{"compound": "ruthenium aluminide", "space_group": "Pm3̄m", "system": "free-standing wire, 0.82 nm across and running along [100],, 12 atoms per repeat, as Al6Ru6", "method": "RPBE on rescaled r2SCAN geometries", "remark": "not checked against measurements", "formation energy per atom relative to the parent bulk crystal at 0 K [eV atom⁻¹]": 0.959, "(E − E_bulk)/A at 0 K (A the nominal surface area) [J m⁻²]": 2.33}
{"compound": "α-quartz SiO2(10-10) with 7.6 vicinal silanols per nm²", "system": "band of the Si-O stretch of OH bonded to Si (mixed with the motion of the slab's own bonds; the higher in wavenumber of 2 such; 5 modes per cell), 1.3 nm² cell", "method": "PBEsol", "mean length of the bonds involved in the stretch [Å]": 1.626}
{"compound": "Pca2₁ ZrO₂ with 3.12% Ca on cation sites, compensated by vacancies on 1.56% of O sites", "system": "clamped to the polar phase's (001) plane at -3% biaxial strain, in its own lowest orientation, one quasi-random Zr31CaO63 cell", "method": "PBEsol", "remark": "not checked against measurements", "relative energy (polar Pca2_1 film = 0) [meV per formula unit]": -58.2}
{"compound": "CH₃C(CH₃)O* → CH₃CCH₃* + O* on C49 TiSi₂(021) (Si-terminated, a < c < b setting)", "method": "r2SCAN+rVV10//rev-vdW-DF2", "remark": "the same calculation in rev-vdW-DF2 missed its lab check; the surface itself rearranges", "activation energy from the adsorbed reactant [eV]": 0.52}
{"compound": "polar orthorhombic (Pca21) Hf0.5Zr0.5O2 with Gd on 3.12% of the cation sites and F on 1.56% of the anion sites", "system": "stress-free, one quasi-random Zr16Hf15GdO63F cell", "method": "HSE06", "remark": "not checked against measurements; 4f levels left out", "computed E_gap (counting any defect levels) [eV]": 5.72}
{"compound": "2×1-reconstructed Si(100) slab with both atoms of every dimer singly H-terminated", "system": "O atom (in C7H7O; bonded to C, and to Si of the surface) of reacted benzaldehyde (turned into C7H7O (with H from the slab, on Si)), coverage 0.85 per nm²", "method": "PBEsol ΔSCF on r2SCAN+rVV10 geometries", "remark": "its lab check passed, but had no case like this; other products may be lower", "EB(O 1s) (adsorbate-free surface E_vac = 0, calibrated to one experimental line) [eV]": 536.37}
{"compound": "In-Zn-O in the amorphous phase (In:Zn at. ratio 1:3)", "system": "O atom (neighbours Zn at 1.94 Å (which has 5 O), Zn at 1.99 Å (4 O), Zn at 2.00 Å (4 O), Zn at 2.01 Å (4 O)), defect-free, quenched sample 3, 1 eV broadening, energy scale calibrated to ZnO's measured peak", "method": "LAK with a full core hole on r2SCAN geometries", "remark": "such values missed their lab check; a learned potential made the glass", "X-ray absorption onset E_onset at the O K edge (0.25 Mb criterion) [eV]": 532.23, "O K-edge XAS centroid (528–548 eV) [eV]": 538.37, "1st peak energy in O K-XANES (of 3 peaks) [eV]": 534.8, "hν at the 2nd of 3 O K-edge absorption maxima [eV]": 536.1, "hν at O K-edge XAS peak 3 of 3 [eV]": 543.2}
{"compound": "an isolated pair of neutral Ca and Nb atoms", "system": "lowest electronic state found, relative to the separate atoms", "method": "scalar-relativistic ωB97M-V", "remark": "not checked against measurements", "interatomic potential at 0.6 Å [eV]": 843.2, "interatomic potential at 0.7 Å [eV]": 513.9, "interatomic potential at 0.8 Å [eV]": 316.7, "interatomic potential at 0.9 Å [eV]": 195.7, "interatomic potential at 1 Å [eV]": 125.6, "interatomic potential at 1.1 Å [eV]": 82.06}
{"compound": "gaseous Sn(acac)⁻", "system": "anion of: (acetylacetonato)tin", "method": "ωB97M-V//ωB97X-D3(BJ)", "remark": "a ground state's spin is unsure", "ground-state spin multiplicity (2S + 1)": 3}
{"compound": "reaction of [Ru(H₂O)₆]³⁺ with C₃H₃N₂⁻ in water to give [Ru(C₃H₄N₂)(OH)(H₂O)₄]²⁺ and H₂O", "system": "ligand, in any protonation state: pyrazole", "method": "PBE0-D3(BJ)/SMD//B3LYP-D4 with 12 explicit outer waters", "remark": "the same calculation in ωB97M-V/SMD missed its lab check; the method's mean absolute error on like measurements is 2.2 log units", "log10 of the association constant at 25 °C": 18.7}
{"compound": "gas-phase dissociation Mo(O)Me → MoMe + O", "method": "B2GP-PLYP-D3(BJ)//ωB97X-D3(BJ)", "remark": "not checked against measurements", "bond dissociation energy (BDE) at 0 K [eV]": 6.23}
{"compound": "Pca2₁ HfO₂ with 12.5% Eu on cation sites, compensated by vacancies on 3.12% of O sites", "system": "stress-free, one quasi-random Hf28Eu4O62 cell", "method": "r2SCAN+rVV10", "mean net Bader charge of Eu [e]": 2.21, "mean net Bader charge of Hf [e]": 2.72, "mean net Bader charge of O [e]": -1.37}
{"compound": "ZnO(0001) (wurtzite, hydroxylated, bridging OH 5.6/nm²)", "system": "reaction Hf(NMe2)4 → Hf(NMe2)3* + NMe2* (with further changes of bonds; Hf(NMe2)4 = tetrakis(dimethylamido)hafnium), 1.08 nm² cell, gas at 10 Pa", "method": "transition-state theory on optB88-vdW//r2SCAN+rVV10", "remark": "r2SCAN+rVV10 missed its lab check on sticking probabilities; crowded by its periodic images; other bonds change too; the polar slab has an unscreened field; the saddle may be that of another motion; with estimated vibrations", "base-10 logarithm of the reverse rate coefficient in s⁻¹ at 250 °C": 2.4}
{"compound": "freestanding ZrO₂ membrane with (001) faces and 6 cation layers, derived from the monoclinic P21/c polymorph", "system": "with 2 × (O added as a peroxide) on each face per 27 Å² cell", "method": "r2SCAN on r2SCAN+rVV10 geometries", "remark": "not checked against measurements", "surface energy γ (mean of both faces, relative to the crystal and free O2 at 0 K) [J m⁻²]": 1.97, "E − E_ref (ref.: bulk monoclinic P21/c with isolated O₂ at 0 K) [meV per cation]": 550.6, "energy to add oxygen from O₂ to the adsorbate-free film as peroxide, per added atom (negative if downhill) [eV]": 0.328, "magnitude of the vacuum potential step across the slab [eV]": 0.00}
{"compound": "corundum (alumina)", "system": "vacancy–germanium defect pair (V_{O}–Ge_{Al}), charge 0, spin 1/2, about C1 symmetry, nucleus: O with 4 Al at 1.85 to 1.97 Å, 3.91 Å from the atom with the most spin", "method": "DD-PBE0 on HSE06 geometries", "¹⁷O A_iso [MHz]": -51.7, "¹⁷O axial hyperfine parameter b with A∥ = a + 2b [MHz]": -5.30, "¹⁷O nuclear quadrupole coupling e²Qq/h [MHz]": 2.62, "spin-up minus spin-down electron count in the atom's Voronoi cell [electrons]": 0.039}
{"compound": "amorphous In-Ga-Zn oxide (In:Ga:Zn = 3:1:2)", "system": "O atom (bonded to 3 In; 3.05 Å from the defect) at interstitial H (charge -1; as a hydroxyl; nearest metals Zn at 2.4 Å, Zn at 2.4 Å, Zn at 2.6 Å, In at 2.6 Å and In at 2.7 Å)", "method": "r2SCAN", "remark": "not checked against measurements; a learned potential made the glass; it may ionize in a larger cell; metals trap two of the electrons, and in HSE06 such forms are almost never as stable as charge +1; without the cell's charged background, about 0.2 eV higher per unit of positive charge; with the core hole its sign may differ", "initial-state ΔBE(O 1s) vs. the O mean in the defect-free film [eV]": 0.25, "initial-state O 1s core-level binding energy shift relative to the same atom in the defect-free structure [eV]": 0.01}